compound & symmetry & theory & ΔE$_f$ [eV atom⁻¹] & expt. \\
\hline
MnV$_2$TeO$_7$ & P$\bar{1}$ & r2SCAN+U & -2.10 & - \\
cubic Ca$_3$N$_2$ & - & r²SCAN & -0.95 & formation enthalpy -103.2 kcal/mol \\
SnV$_2$O$_6$ & P$\bar{3}$1m & r²SCAN & -2.33 & - \\
Bi$_3$AsTe$_6$ & R3m & HSE & -0.17 & - \\